We ran r2SCAN on Ti2ON (P4/mmm, tetragonal) and found that its DOS near E_F (about ±0.4 eV) is 0.542 states/eV per atom.

We ran HSE12 on MgPtAl (P6_3/mmc, hexagonal) and found that its DOS near E_F (about ±0.4 eV) is 0.240 states/eV per atom.

When TlInSb4 (P6/mmm, hexagonal) (1/1 superlattice) is calculated with r2SCAN, the DOS near E_F (about ±0.4 eV) is 0.442 states/eV per atom.

We ran HSE12 on AgNiIn2 (P-6m2, hexagonal) and found that its DOS near E_F (about ±0.4 eV) is 0.353 states/eV per atom.

When PdAuSn8 (C222, orthorhombic) (1/1 superlattice) is calculated with vdW-DF-cx, the DOS near E_F (about ±0.4 eV) is 0.408 states/eV per atom.

When AlB2-type NbB2 (P6/mmm) is calculated with TPSS, the DOS near E_F (about ±0.4 eV) is 0.345 states/eV per atom.

We ran vdW-DF-cx on Zr3Ta3AlIr (R3) (1 + 1 superlattice) and found that its DOS near E_F (about ±0.4 eV) is 0.734 states/eV per atom.

We ran WC on PtAu3 (R-3m, rhombohedral) and found that its DOS near E_F (about ±0.4 eV) is 0.396 states/eV per atom.

We ran vdW-DF-cx on MoPt2-type VPt2 and found that its DOS near E_F (about ±0.4 eV) is 0.725 states/eV per atom.

When MgHfZr (P2/m, monoclinic) (1/1 superlattice) is calculated with LAK, the DOS near E_F (about ±0.4 eV) is 0.561 states/eV per atom.

We ran WC on Ga3AsSb2 (F222, orthorhombic) and found that its DOS near E_F (about ±0.4 eV) is 0.387 states/eV per atom.

We ran PBEsol on Zn4Ga2MgAl (C2/m, monoclinic) (1/1 superlattice) and found that its DOS near E_F (about ±0.4 eV) is 0.302 states/eV per atom.

When In2N (P6_3mc, hexagonal) is calculated with WC, the DOS near E_F (about ±0.4 eV) is 0.258 states/eV per atom.

We ran EV93 on LaYCo2Bi4 (P4mm, tetragonal) (1/1 superlattice) and found that its DOS near E_F (about ±0.4 eV) is 0.595 states/eV per atom, its spin polarization near E_F is -9.48 % and its largest atomic spin magnetic moment is 1.052 μB.

When Zr4RhAg (Cmmm, orthorhombic) is calculated with PBEsol, the DOS near E_F (about ±0.4 eV) is 0.645 states/eV per atom.

We ran PBEsol on Cu2AuGaSe2S2 (P-42m, tetragonal) (2/2 superlattice) and found that its DOS near E_F (about ±0.4 eV) is 0.554 states/eV per atom.

When LaZrScSi (Amm2, orthorhombic) (1/1 superlattice) is calculated with BEEF-vdW, the DOS near E_F (about ±0.4 eV) is 1.260 states/eV per atom.

We ran mBEEF on CdTiAl2 (P4/mmm) and found that its DOS near E_F (about ±0.4 eV) is 0.361 states/eV per atom.

We ran WC on Ni4CuAu (P-3m1, trigonal) (1/1 superlattice) and found that its DOS near E_F (about ±0.4 eV) is 1.304 states/eV per atom, its spin polarization near E_F is -60.16 % and its largest atomic spin magnetic moment is 0.567 μB.

We ran HSE06 on CaYSe2 (P4/mmm, tetragonal) and found that its DOS near E_F (about ±0.4 eV) is 0.270 states/eV per atom.

We ran SCAN on molybdenum monophosphide (MoP) (P-6m2, hexagonal) and found that its DOS near E_F (about ±0.4 eV) is 0.374 states/eV per atom.

We ran MS-PBEl on B2 HfRu and found that its DOS near E_F (about ±0.4 eV) is 0.229 states/eV per atom.

When iron disilicide (FeSi2) (P4/mmm, tetragonal) is calculated with LDA, the DOS near E_F (about ±0.4 eV) is 0.401 states/eV per atom.

We ran r2SCAN on Ni4SnBiSb2 (Pmm2) (1 + 1 superlattice) and found that its DOS near E_F (about ±0.4 eV) is 0.515 states/eV per atom.